Task: estimate the r²SCAN+rVV10 result for an individual W adatom on Cu(100) in the presence of 0.25 ML of coadsorbed N (remark: this method missed its lab check on metal adatoms; the adatom is metastable, as it's lower once it enters or rearranges the surface; the added element's arrangement is assumed).
Answer: adsorption energy relative to the free atom (negative = bound) -6.617 eV

Task: estimate the PBEsol result for an isolated N adatom on Nb(100) (remark: not checked against measurements).
Answer: adsorption energy relative to the free atom (negative = bound) -9.023 eV

Task: estimate the PBEsol result for a single Cu adatom on Al(111) with Zr in a quarter of its top layer (remark: the same calculation in r2SCAN+rVV10 missed its lab check on metal adatoms; the adatom is metastable, as it's lower once it enters or rearranges the surface; the added element's arrangement is assumed).
Answer: adsorption energy relative to the free atom (negative = bound) -3.071 eV

Q: What does PBEsol give for a single Ru adatom on the Ta_0.75Mn_0.25 top layer of Ta(110) (remark: the same calculation in r2SCAN+rVV10 missed its lab check on metal adatoms; the clean slab's structure differs between functionals; the added element's arrangement is assumed)?
A: The adsorption energy relative to the free atom (negative = bound) is -7.802 eV.

Task: estimate the rev-vdW-DF2 result for a single Sb atom adsorbed on Si(111) with a monolayer of Cl (one atop each top-layer Si atom) (remark: not checked against measurements; the adatom is metastable, as it's lower once it enters or rearranges the surface).
Answer: adsorption energy relative to the free atom (negative = bound) -0.164 eV

Task: estimate the r²SCAN+rVV10 result for a single Na adatom on monolayer 1T-SnS2 (remark: this method missed its lab check on metal adatoms; may depend on the cell and k-mesh).
Answer: adsorption energy relative to the free atom (negative = bound) -2.468 eV

Q: What does PBEsol give for an individual Ti adatom on Mo(110) at +3% (tensile) in-plane biaxial strain (remark: the same calculation in r2SCAN+rVV10 missed its lab check on metal adatoms)?
A: The adsorption energy relative to the free atom (negative = bound) is -5.658 eV.

Task: estimate the rev-vdW-DF2 result for a single Nb adatom on bare ZrN(100) (remark: the same calculation in r2SCAN+rVV10 missed its lab check on metal adatoms; the program warned about an electronic state).
Answer: adsorption energy relative to the free atom (negative = bound) -4.340 eV

Task: estimate the RPBE result for a single In adatom on bare TiN(111), ending in Ti (remark: the same calculation in r2SCAN+rVV10 missed its lab check on metal adatoms; the slab's magnetism may be an artefact).
Answer: adsorption energy relative to the free atom (negative = bound) -2.553 eV

Task: estimate the PBEsol result for the Cu monomer on a monolayer of Co strained pseudomorphically to Rh(111) (remark: the same calculation in r2SCAN+rVV10 missed its lab check on metal adatoms; the added element's arrangement is assumed).
Answer: adsorption energy relative to the free atom (negative = bound) -3.574 eV

Task: estimate the PBEsol result for a single Si adatom on α-quartz SiO2(0001) with 9.7 geminal silanols per nm² (remark: not checked against measurements; the adatom is only metastable, as it can react with the surface).
Answer: adsorption energy relative to the free atom (negative = bound) -1.048 eV

Q: What does HSE06+D3(BJ)//r²SCAN+rVV10 give for one Al atom adsorbed on the bare (0001) surface of α-Al2O3 (remark: the same calculation in r2SCAN+rVV10 missed its lab check on metal adatoms)?
A: The adsorption energy relative to the free atom (negative = bound) is -2.714 eV.

Q: What does RPBE give for an isolated Mg adatom on Hf(0001) (remark: the same calculation in r2SCAN+rVV10 missed its lab check on metal adatoms; the slab's magnetism may be an artefact)?
A: The adsorption energy relative to the free atom (negative = bound) is -1.603 eV.

Task: estimate the PBEsol result for a lone vanadium adatom on monolayer MoTe2 (remark: the same calculation in r2SCAN+rVV10 missed its lab check on metal adatoms; a closer site of lower spin may have been missed).
Answer: adsorption energy relative to the free atom (negative = bound) -2.294 eV

Task: estimate the r²SCAN+rVV10 result for an adsorbed Ti monomer on compressively strained Ag(111) (1.5%, biaxial) (remark: this method missed its lab check on metal adatoms).
Answer: adsorption energy relative to the free atom (negative = bound) -2.492 eV

Q: What does HSE06+D3(BJ)//r²SCAN+rVV10 give for a single Ta adatom on diamond(111) passivated by one H per top-layer C atom (remark: the same calculation in r2SCAN+rVV10 missed its lab check on metal adatoms)?
A: The adsorption energy relative to the free atom (negative = bound) is -0.494 eV.

Q: What does PBEsol give for a single Ga atom adsorbed on the pristine β-Si3N4(0001) surface (remark: the same calculation in r2SCAN+rVV10 missed its lab check on metal adatoms; a lower site may have been missed; the adatom is metastable, as it's lower once it enters or rearranges the surface; the surface is metastable, as it has a lower form)?
A: The adsorption energy relative to the free atom (negative = bound) is -3.093 eV.

Q: What does PBEsol give for a single Al adatom on Ti(0001) under 1.5% of biaxial compression (remark: the same calculation in r2SCAN+rVV10 missed its lab check on metal adatoms; the program warned about an electronic state)?
A: The adsorption energy relative to the free atom (negative = bound) is -3.991 eV.

Task: estimate the PBEsol result for an isolated Y adatom on Pd(111) (remark: the same calculation in r2SCAN+rVV10 missed its lab check on metal adatoms).
Answer: adsorption energy relative to the free atom (negative = bound) -7.171 eV

Task: estimate the r²SCAN+rVV10 result for a single Al atom adsorbed on clean TaC(100) (remark: this method missed its lab check on metal adatoms).
Answer: adsorption energy relative to the free atom (negative = bound) -3.293 eV

Task: estimate the RPBE result for a single Ir adatom on Au(100) (remark: the same calculation in r2SCAN+rVV10 missed its lab check on metal adatoms; the adatom is metastable, as it's lower once it enters or rearranges the surface; functionals disagree on its spin).
Answer: adsorption energy relative to the free atom (negative = bound) -3.801 eV

Task: estimate the HSE06+D3(BJ)//r²SCAN+rVV10 result for a single Pt atom adsorbed on monolayer 1T-PtSe2 (remark: the same calculation in r2SCAN+rVV10 missed its lab check on metal adatoms).
Answer: adsorption energy relative to the free atom (negative = bound) -2.910 eV

Task: estimate the r²SCAN+rVV10 result for an isolated Ir adatom on Zr(0001) (remark: this method missed its lab check on metal adatoms; the adatom is metastable, as it's lower once it enters or rearranges the surface; the slab's magnetism may be an artefact).
Answer: adsorption energy relative to the free atom (negative = bound) -8.242 eV

Task: estimate the rev-vdW-DF2 result for a single N adatom on bare WC(0001), ending in W (remark: not checked against measurements).
Answer: adsorption energy relative to the free atom (negative = bound) -7.307 eV